- spinel Y2CdS4: r2SCAN volume 25.4 Å³ per atom
- WS2, 2D sheet: HSE06 calculated band gap 2.42 eV